| Compound | Space group | System | Method | Result |
|---|---|---|---|---|
| tetragonal hafnium oxide | - | +1% isotropic strain within the (110) plane | WC | lowest optical phonon frequency at Γ (imaginary shown as negative) 78.30 cm⁻¹ |
| ScAlN2 | R-3m | - | PBE | lowest optical phonon frequency at Γ (imaginary shown as negative) 205.3 cm⁻¹; orientationally averaged electronic relative permittivity ε_r,∞ 8.036; mean long-wavelength refractive index 2.835; n_e − n_o -0.024 |
| anatase titanium dioxide | I4₁/amd, #141 | +2% isotropic strain within the (001) plane | LDA | lowest optical phonon frequency at Γ (imaginary shown as negative) 123.7 cm⁻¹ |
| Ge1 Se2 Sn1 | - | nanosheet, +4% in-plane biaxial strain | PBEsol | lowest optical phonon frequency at Γ (imaginary shown as negative) 57.78 cm⁻¹ |